Computed values

formula  symmetry  system  theory  remark  result
MgHf₂C  R3̄m  -  DFT (PBEsol)  -  intraband plasma frequency ωp (E ∥ c) 2.501 eV; (ρλ)_avg over directions 19.03 10⁻¹⁶ Ω m²; bulk resistivity × MFP, basal plane 15.68 10⁻¹⁶ Ω m²; ρ × λ parallel to the c axis 33.25 10⁻¹⁶ Ω m²; relative energy vs. the P63/mmc polymorph -21.10 meV per atom; Hill-averaged Poisson ratio 0.318
Sr₂NiCuAs₂  P6̄m2  -  DFT (r2SCAN)  doubtful  intraband plasma frequency ωp (E ∥ c) 0.404 eV
Nb₄Rh  R3̄m  -  DFT (PBEsol)  doubtful  intraband plasma frequency ωp (E ∥ c) 5.506 eV
RhPdZnGa  P4mm  -  DFT (r2SCAN)  doubtful  intraband plasma frequency ωp (E ∥ c) 4.729 eV
Ti₄RhCu  P4/mmm  -  DFT (r2SCAN)  doubtful  intraband plasma frequency ωp (E ∥ c) 2.222 eV
BaAg₂Ga  R3̄m  -  DFT (PBEsol)  doubtful  intraband plasma frequency ωp (E ∥ c) 2.403 eV
Sr₂PdCuAs₂  P6̄m2  -  DFT (r2SCAN)  doubtful: two programs disagree under PBEsol  intraband plasma frequency ωp (E ∥ c) 0.116 eV; ρ × λ parallel to the c axis 27300 10⁻¹⁶ Ω m²
YTaGa  P4/nmm  -  DFT (r2SCAN)  doubtful  intraband plasma frequency ωp (E ∥ c) 0.764 eV
NbZr₂Zn₃  P4/mmm  -  DFT (r2SCAN)  doubtful: two programs disagree under PBEsol  intraband plasma frequency ωp (E ∥ c) 2.036 eV; ρ × λ parallel to the c axis 33.39 10⁻¹⁶ Ω m²
Ti2Pd  P4/nmm  -  DFT (PBEsol)  doubtful  intraband plasma frequency ωp (E ∥ c) 2.316 eV
ScGeSb  P4/nmm  -  DFT (PBEsol)  doubtful  intraband plasma frequency ωp (E ∥ c) 3.399 eV
Pt₃Zn  I4/mmm  using the Ir₃Zn cell parameters  DFT (r2SCAN)  doubtful  intraband plasma frequency ωp (E ∥ c) 4.740 eV